Simulation summary

DFT (LDA) gives the polar o-phase of ZrO2 (Pca2₁) (clamped to the polar phase's (011) plane at +2% biaxial strain, in its own lowest orientation) (remark: not checked against measurements) an energy difference from the polar Pca2_1 film, E − E_film(Pca2_1) of 0.0 meV per formula unit.

binary-encounter-Bethe (BEB) theory on G0W0 levels//ωB97X-D3(BJ) gives gaseous Zn(OAc)2 (name: bis(acetato)zinc) (remark: this method missed its lab check) a total electron-impact ionization cross section at the peak of 17.6 Å².

r2SCAN+rVV10 predicts that 7.5 HCl nm⁻² on initially bare hexagonal La2O3(0001) (1.20 nm² cell) (remark: a rebuilt layer, which a real surface needn't reach) has a mean net atomic charge (Bader) of added Cl with 3 La neighbors of -0.77 e and an average Cl–La bond length of added Cl bonded to 3 La of 3.022 Å.

DFT (LDA) gives polar orthorhombic (Pca21) ZrO2 with Be on 3.12% of the cation sites and compensating vacancies on 1.56% of the O sites ((001) film at -2% biaxial strain, one quasi-random Zr31BeO63 cell, uniform polarization reversal through the tetragonal structure) (remark: not checked against measurements) a polarisation switching barrier of 13.6 meV per formula unit, a ΔE(reversed − initial), same dopant site occupancy of 3.7 meV per formula unit and a switched charge density along c divided by two (Ps) of 55.2 μC/cm2.

ωB97X-D3(BJ) gives gaseous WCl4(OiPr)2⁺ (doublet, cation of: tetrachlorodiisopropoxotungsten) (remark: the ion is at best metastable) a widest Cl–W–O angle of 94 deg and a θ(O–W–O) of 166 deg.

DFT-HSE06 predicts that the calcium–nitrogen complex (Ca_La–N_O) in rhombohedral perovskite LaAlO3 (in its lowest form at each charge) (remark: rough, as the host's stress is far from linear; depends on the cell's size; not checked against measurements) has a change in defect formation energy at -1.5% volumetric strain under hydrostatic deformation, charge state +4, Fermi level at the VBM of 240 meV, a change in defect formation energy at +1.5% volumetric strain under hydrostatic deformation, charge state +4, Fermi level at the VBM of -252 meV, a formation enthalpy change of the defect in charge state +4 with uniaxial loading along [100] to -1% strain, preferred orientation, Fermi energy at the valence-band edge of 221 meV and a formation enthalpy change of the defect in charge state +4 with uniaxial loading along [100] to +1% strain, preferred orientation, Fermi energy at the valence-band edge of -4 meV.

DD-PBE0 on HSE06 geometries predicts that Mn on Ga's site next to Zn on Ga's site in wurtzite GaN in P63mc (charge +1, spin 1, about Cs symmetry) has a summed spin population Σρ(Ga) of 0.10 electrons, a summed spin population Σρ(Mn) of 2.07 electrons, a summed spin population Σρ(N) of -0.17 electrons and a summed spin population Σρ(Zn) of 0.01 electrons.

r2SCAN+rVV10 on rev-vdW-DF2 geometries predicts that an ordered monolayer of the phosphonic acid C8H19O3P (R-PO(OH)2 → RPO3H* + H*, R = octyl, H* on a surface anion) on clean β-Ga2O3 (010) surface (1.46 molecules per nm², 1 per cell) (remark: this kind of calculation missed its lab check; such changes were mostly too negative; protons moved, so the layer isn't quite the equation's product) has a change in work function after coating, taken as the vacuum-level step with band bending neglected of -0.65 eV.

binary-encounter-Bethe (BEB) theory on G0W0 levels//ωB97X-D3(BJ) predicts that gaseous HfF4(NHMe2) (name: (dimethylamine)tetrafluorohafnium) (remark: not checked against measurements) has a total electron-impact ionization cross section at the peak of 16.2 Å² and an electron kinetic energy at the ionisation cross-section peak (E_peak) of 98 eV.

DFT-r2SCAN gives an O atom (bonded to 1 In and 2 Ga; 3.63 Å from the defect) at an O vacancy holding two H (charge +2; as one H on metal and a hydroxyl; the missing O was bonded to 1 In and 2 Ga; nearest metals Ga at 1.9 Å, In at 2.2 Å, Ga at 2.5 Å, Ga at 2.8 Å and Ga at 3.6 Å) in amorphous In-Ga oxide (In:Ga = 1:2) (remark: such values missed their lab check; a learned potential made the glass) a ¹⁷O C_Q of 5.73 MHz and an electric field gradient asymmetry parameter of 0.18.

DFT-HSE06 gives nitrogen vacancy (V_N) in the vicinity of the HfO2/GaN(0001) interface (0.9 Å into the GaN from interface 2, the N face, (000-1), of GaN against HfO2, at a site bonded to 3 Ga + 1 Hf, Fermi level at the VBM of GaN, against N2 molecules) (remark: one site in one model; the defect moves or rebonds away from this site; includes a wider rearrangement of the stack; not checked against measurements) a ΔHf (q = +3) of -5.37 eV and a ΔHf (q = +2) of -2.29 eV.

DFT-r2SCAN gives Zn on Hf's site near the interface of amorphous HfO2 on amorphous InGa3Zn2O8 (2.5 Å into the amorphous HfO2 from interface 2, at a site bonded to 6 O) (remark: one site in one model; a metastable level in HSE06; the glass itself may hold the carrier; includes a wider rearrangement of the stack; involves a charge at which the stack's own anions bond to each other; the same calculation in HSE06 missed its lab check) a trap energy ET − EV for the +2/+1 transition, with respect to the a-InGa3Zn2O8 valence band of 0.67 eV.